DFT results

NiPtO4 (space group P2/m), sheet, 1 layer by PBE (remark: doubtful: it includes the strain energy of another functional's geometry) => formation enthalpy -0.56 eV/atom
orthorhombic In2GaAsSb2 (space group Imm2, orthorhombic) by PET-MAD-S 1.6 (machine-learned potential) => formation enthalpy -0.02 eV/atom
rhombohedral ordered Mg0.25Cd0.75Te (space group R3m, rhombohedral) by PET-OMat-S (machine-learned potential) => formation enthalpy -0.57 eV/atom
trigonal ordered InTe0.5Se0.5 (space group P3m1, trigonal) by rev-vdW-DF2 => formation enthalpy -0.37 eV/atom
monoclinic ordered Zr0.5Ti0.5GeSi (space group C2, monoclinic) by PET-MAD-S 1.6 (machine-learned potential) => formation enthalpy -0.45 eV/atom
triclinic Pb2BiSb3O6S6 (space group P1, triclinic) by PBEsol => formation enthalpy -0.69 eV/atom
orthorhombic LaY2Se3 (space group Immm, orthorhombic) by PBEsol => formation enthalpy -1.90 eV/atom
tetragonal Na2Au (space group I4/mcm, tetragonal) by LDA => formation enthalpy -0.24 eV/atom
orthorhombic Pb3S2Se (space group Immm, orthorhombic) by LDA (remark: doubtful: it includes the strain energy of another functional's geometry) => formation enthalpy -0.60 eV/atom
HfTi2N3 (space group C2/c) by MACE-MPA-0 (machine-learned potential) => formation enthalpy -1.78 eV/atom
orthorhombic ordered Al0.5Ga0.5H3 (space group Imma, orthorhombic) by PBE+D3 => formation enthalpy 0.13 eV/atom
trigonal Ga3Al2InN6 (space group P31m, trigonal) by PBEsol => formation enthalpy -0.78 eV/atom
monoclinic InGaNAs (space group Pm, monoclinic) by r2SCAN (remark: doubtful: it includes the strain energy of another functional's geometry) => formation enthalpy -0.15 eV/atom
orthorhombic ordered Ba0.5Sr0.5HfO3 (space group Cmmm, orthorhombic) by PBE => formation enthalpy -3.31 eV/atom
monoclinic IrCoSi2 (space group P21, monoclinic) by PBEsol => formation enthalpy -0.67 eV/atom
SnPb2Si3Ge6 (space group P31m) by MACE-MPA-0+D3(BJ) (machine-learned potential) => formation enthalpy 0.19 eV/atom
CoTe2 (space group P-3m1), sheet, 1 layer by MACE-MPA-0 (machine-learned potential) (remark: doubtful: it includes the strain energy of another functional's geometry) => formation enthalpy -0.16 eV/atom
Mg6S2Se3Te (space group Pm) by LDA (remark: doubtful: it includes the strain energy of another functional's geometry) => formation enthalpy -1.18 eV/atom
baddeleyite-type HfO2 by SevenNet-0 (machine-learned potential) => formation enthalpy -3.59 eV/atom; vs measured: formation enthalpy = -1144.7 kJ/mol, or -3.9547 eV/atom (monoclinic, 298 K)
monoclinic ordered Sn0.75Ge0.25F2 (space group C2, monoclinic) by r2SCAN+rVV10 => formation enthalpy -2.38 eV/atom
In2AlGaO6 (space group R3) by PBEsol => formation enthalpy -2.14 eV/atom
triclinic ordered Ag2MgGeTe2.5S1.5 (space group P1, triclinic) by PBEsol => formation enthalpy -0.31 eV/atom
ZrCl4 (space group P2/c) by LDA => formation enthalpy -2.17 eV/atom; vs measured: formation enthalpy = -980.5 kJ/mol (single crystal, 298 K)
rhombohedral TiNbRu4Al2 (space group R-3m, rhombohedral) by PBE (remark: doubtful: it includes the strain energy of another functional's geometry) => formation enthalpy -0.68 eV/atom
monoclinic ordered In1.5Ga0.5AsN (space group Pm, monoclinic) by PET-MAD-S 1.6 (machine-learned potential) => formation enthalpy -0.15 eV/atom
orthorhombic TiCrH (space group Amm2, orthorhombic) by PBEsol => formation enthalpy -0.11 eV/atom
Cd6Te3S2Se (space group Cm) by PBEsol => formation enthalpy -0.46 eV/atom
monoclinic Sc2AlInGa2N6 (space group C2, monoclinic) by LDA => formation enthalpy -1.09 eV/atom
In3AlGa2P5As (space group P1) by PET-OMAD-S (machine-learned potential) => formation enthalpy -0.30 eV/atom
RbNiCl3 (space group P63/mmc) by PBEsol => formation enthalpy -1.22 eV/atom
tetragonal Zn2BVAs4 (space group I-4, tetragonal) by PBEsol => formation enthalpy 0.09 eV/atom
orthorhombic Mg3Cd2BeZn2S8 (space group Cmm2, orthorhombic) by PBE (remark: doubtful: it includes the strain energy of another functional's geometry) => formation enthalpy -1.01 eV/atom